DFT results

We ran optB86b-vdW on r2SCAN geometries on In on Si's site in CoSi2 (Fm-3m) (rich limits set by the pure elements or spontaneous vacancies, ignoring other compounds) (remark: not checked against measurements; may not be converged with the cell's size) and found that its In impurity formation energy in the Co-rich limit, referenced to bulk In is 1.35 eV and its In impurity formation energy in the Si-rich limit, referenced to bulk In is 2.02 eV.
We ran ωB97M-V without VV10//ωB97X-D3(BJ) on gaseous NbCl5(NMe3) (name: pentachloro(trimethylamine)niobium) (remark: not checked against measurements) and found that its isotropic static electronic polarizability is 24.8 Å3.
We ran PBEsol on r2SCAN geometries on substitutional vanadium on the Si site in NiSi (Pnma, #62) (chemical-potential range limited by precipitation of the pure elements or by vacancies forming spontaneously, without other compounds as competing phases) (remark: not checked against measurements) and found that its V impurity formation energy in the Ni-rich limit, referenced to bulk V is 0.78 eV and its V impurity formation energy in the Si-rich limit, referenced to bulk V is 1.96 eV.
When the reaction O-H* + SiH(NMe2)3 → O-SiH(NMe2)2* + HNMe2 (first ligand exchange) on m-HfO2(-111) carrying 2.3 terminal OH/nm², 2.3 bridging OH/nm² and 2.3 H2O/nm² (in-plane supercell area 1.31 nm²) is calculated with HSE06-D3(BJ)//r2SCAN+rVV10 (remark: not checked against measurements), the E_ads before reaction (negative = bound) is -1.01 eV, the overall reaction energy, from separated reactants to separated products is -1.13 eV, the best-site reaction energy including product desorption, from separated reactants to separated products (best of the sites found) is -1.47 eV, the reaction energy excluding product desorption (separated reactants to adsorbed products) is -1.74 eV and the energy required to desorb the gaseous product is 0.61 eV.
When Al_4/SiO2(101) (α-cristobalite, 2.4 OSiMe3 nm⁻², 2.4 OH nm⁻²) is calculated with r2SCAN+rVV10 (remark: this method missed its lab check; reactions weren't searched for, so a lower one may exist), the energy difference E(surface bonds broken) − E(lowest intact form) is -1.75 eV.
We ran PBE0-D3(BJ) on r2SCAN+rVV10 geometries on the reaction Sn-O + H2O → Sn-OH + H-O of one molecule with one Sn-O bond in a-ZnSnO3 (one scissile bond of 2.02 Å picked for a low-energy TS, attacked Sn centre bearing 5 O, departing O bearing 1 Zn and 2 Sn at 117° and 141° to the scissile bond) (remark: not checked against measurements; a learned potential made the glass; other bonds change too; the search is unsure in glasses with a metal; the energy may include a settling of the glass) and found that its energy of the unreacted molecule adjacent to the bond vs. the isolated molecule and guest-free glass is -0.12 eV.
We ran r2SCAN+rVV10 on the reaction C2H5* + H* → C2H6(g) (recombinative desorption) at the two atoms of one dimer (Ga-C2H5 and P-H) on otherwise pristine mixed-dimer GaP(001)(2×4) (A_cell = 2.36 nm²) (remark: its k-points omit Γ, so the gap may be too wide; the surface rearranged as it relaxed) and found that its vacuum-referenced LUMO level of the slab after the step and desorption of any gaseous product is -3.42 eV.
When a Si–Be defect pair (SiAl–BeAl) in wurtzite AlN (charge 0, C1 symmetry, local vibrational mode: the highest of 2, mostly of atoms other than the defect's Si and Be, in a phonon gap) is calculated with PBEsol at r2SCAN's lattice (remark: its lab check passed, but had no case like this), the harmonic wavenumber is 588 cm-1.
When the reaction Rh(cod)(Cp)* → Rh(cod)* + (Cp)* on Rh(111) precovered with 1.3 (Cp) per nm² (1.57 nm² cell, cod: 1,5-cyclooctadiene) is calculated with harmonic transition-state theory on rev-vdW-DF2 (remark: this method missed its lab check on clean surfaces' barriers; the path may rise further; only an estimate, as no saddle converged; may be too fast, as any rise to the separated fragments isn't counted), the log10 of the forward rate constant in s⁻¹ at 200 °C is 7.2, the log10 of the forward rate constant in s⁻¹ at 300 °C is 8.2 and the log10 of the forward rate constant in s⁻¹ at 400 °C is 8.9.
When the band of the scissor of SiH2 bonded to C and Si (one mode per cell) at the reacting site after the step SiH3CH3(g) → SiH2CH3* + H* (at the two atoms of one dimer (bare Si and bare Si)) on clean Si0.5Ge0.5(001)-2×1 (2.5 nm² per periodic cell) is calculated with PBEsol (remark: not checked against measurements; the product may have lower forms; rough, from few k-points), the in-plane IR intensity per cell (x + y) is 85 km/mol.
When layered hexagonal (held flat) AlN with Zn on 16.7% of the cation sites and Si on 16.7% of the cation sites (clamped to the wurtzite phase's (0001) plane at -1% biaxial strain, one quasi-random Al32Zn8Si8N48 cell) is calculated with HSE06 on r2SCAN+rVV10 geometries (remark: not checked against measurements), the energy relative to the wz film is 573.1 meV per formula unit.
We ran transition-state theory with Eckart tunneling on PW6B95-D3(BJ)//ωB97X-D3(BJ) on RhClI2 + HI → RhI3 + HCl (gas-phase protonolysis) (remark: the same calculation in ωB97M-V missed its lab check on rates; a ground state's spin is unsure; overstated, as the saddle lies below the reactants) and found that its base-10 logarithm of the limiting high-pressure rate constant k_∞ in cm³ molecule⁻¹ s⁻¹ at 100 °C is -9.7, its base-10 logarithm of the limiting high-pressure rate constant k_∞ in cm³ molecule⁻¹ s⁻¹ at 200 °C is -10.0, its base-10 logarithm of the limiting high-pressure rate constant k_∞ in cm³ molecule⁻¹ s⁻¹ at 300 °C is -10.5 and its base-10 logarithm of the limiting high-pressure rate constant k_∞ in cm³ molecule⁻¹ s⁻¹ at 400 °C is -10.9.
We ran HSE06 ΔSCF on r2SCAN+rVV10 geometries on a C atom (bonded to 3 H and C) of intact adsorbed EtOH on clean β-Si3N4(10-10) surface (areal coverage of 0.76 per square nanometer) (remark: its lab check passed, but had no case like this; a bond of the surface opens) and found that its C 1s core ionization energy (relative to the vacuum level of the surface with no adsorbate, calibrated using one experimental peak) is 291.31 eV.
We ran rev-vdW-DF2 on the band of the Si-N stretch of NH bonded to Mo and Si (mixed with the Mo-N stretch of NH bonded to Mo and Si; the lower in wavenumber of 2 such; one mode per cell) at the reacting site after the step N-H* + MoO2Cl2 → N-MoO2Cl* + HCl on Si(100)-(2×1) surface made up of H–Si–Si–NH2 dimers with all NH2 groups on one side of the row (1.2 nm² per periodic cell) (remark: the product may have lower forms) and found that its d_avg of the bonds involved in the stretching mode is 1.786 Å.
When an In atom (bonded to 5 O; 3.68 Å from the defect) at an O vacancy (charge +2; the missing O was bonded to 4 In; nearest metals In at 2.2 Å, In at 2.3 Å, In at 2.3 Å, In at 2.5 Å and In at 3.6 Å) in amorphous In-Ga oxide (In:Ga = 2:1) is calculated with LAK on r2SCAN geometries (remark: such values missed their lab check, which had only other elements; a learned potential made the glass; the sign means little, as η is near 1), the ¹¹⁵In nuclear quadrupole coupling constant (C_Q) is -236 MHz.
We ran r2SCAN ΔSCF on r2SCAN+rVV10 geometries on a C atom (bonded to 2 H, N and C; 2.9 Å above the adsorbate-free surface's top heavy atom; one of 4 alike) of intact adsorbed Ta(NtBu)(NEt2)3 on clean α-Al2O3(0001) (areal coverage of 0.73 per square nanometer) (remark: its lab check passed, but had no case like this; partly dissociated, with a bond stretched by over 18%) and found that its C 1s core ionization energy (relative to the vacuum level of the surface with no adsorbate, calibrated using one experimental peak) is 290.32 eV.
When the reaction Si-O + HF → Si-F + H-O of one molecule with one Si-O bond in a-Y2Si2O7 (single site picked for low TS energy, d(Si–O) = 1.57 Å, attacked Si coordination 4 O, leaving O coordination 1 Si + 2 Y, angles to the bond at that O = 125°, 140°) is calculated with rev-vdW-DF2 on r2SCAN+rVV10 geometries (remark: barely checked against measurements; a learned potential made the glass; other bonds change too; probably about 0.2 eV too low, to judge by coupled cluster on molecules; the search is unsure in glasses with a metal; the highest of 2 saddles; the attacked bond doesn't fully break), the reaction barrier measured from the free molecule and the empty glass is 0.17 eV.
We ran HISS on a substitutional Cd dopant (CdC) in C (Fd-3m, #227) (total magnetic moment 2 μB for q = 0 and 1 μB for q = -1) (remark: such values missed their lab check) and found that its vertical PL energy, conduction band electron captured by the defect at q = 0 is 3.03 eV, its vertical absorption energy for exciting an electron from the defect at charge -1 to the conduction band is 3.31 eV, its vertical optical emission energy, defect to valence band, charge -1 before capture is 2.71 eV and its Franck-Condon photoionization energy for hole release from charge 0 is 2.99 eV.
We ran r²SCAN on an O atom (bonded to 1 In and 2 Ga; 3.94 Å from the defect) at an O vacancy (charge +2; the missing O was bonded to 2 In and 2 Ga; nearest metals Ga at 2.3 Å, In at 2.4 Å, Ga at 2.4 Å, In at 2.4 Å and Ga at 3.3 Å) in amorphous In-Ga-O with In:Ga = 1:2 (remark: such values missed their lab check; a learned potential made the glass) and found that its ¹⁷O quadrupole coupling C_Q (eQV_zz/h) is 6.21 MHz and its EFG asymmetry parameter η is 0.58.
When B trapped at a vacancy of Si in VSi2 (P6222) (B next to 5 Si and 5 V, including the vacancy's formation, B taken from B2H6 with release of H2, removed Si referred to the pure element) is calculated with r²SCAN (remark: not checked against measurements), the energy of solution ΔE_sol (ZPE not included) is 1.42 eV and the solution energy E_sol including zero-point energy is 1.04 eV.
We ran optB88-vdW on rev-vdW-DF2 geometries on an ordered monolayer of the thiol C4H10S (R-SH → RS* + H*, R = butyl, H* on a surface anion) on bare β-Ga2O3(010) (remark: this kind of calculation missed its lab check) and found that its coverage Γ of lowest E per molecule (tested at 1.46, 2.91 and 4.37) is 1.46 molecules/nm².
When substitutional Ni on the Zr site (NiZr) in monoclinic ZrO2 (charge 0, spin 1, about C1 symmetry, nucleus: Ni with 6 O at 1.86 to 2.18 Å, part of the defect and with the most spin) is calculated with HSE06 (remark: a lower, rearranged state exists), the integrated spin magnetization in the atom's Voronoi volume is 1.025 electrons, the s-projected spin magnetization within the atom's PAW sphere is 0.008 electrons, the p-orbital spin population in the atom's PAW sphere is 0.002 electrons and the d-projected spin magnetization within the atom's PAW sphere is 1.005 electrons.
When the reactant complex of the gas-phase protolysis Si(CH3)3(N(CH3)2) + CH3CH2OH → Si(CH3)3(OCH2CH3) + HN(CH3)2 (singlet) is calculated with ωB97M-V//ωB97X-D3(BJ) (remark: not checked against measurements), the ΔH(298 K) relative to separated reactants is -29.1 kJ/mol.
When S bound to the Ni vacancy in Ni3Al (Pm-3m, #221) (sulfur with 8 Ni and 4 Al in its coordination shell) is calculated with RPBE on rescaled r2SCAN geometries (remark: not checked against measurements; run without spin, though r2SCAN would give the crystal moments), the vacancy trapping energy of interstitial sulfur neglecting zero-point energy (positive when trapping is favorable) is 2.17 eV and the S–vacancy binding energy (relative to interstitial S, positive for attraction, with r2SCAN ZPE correction) is 2.23 eV.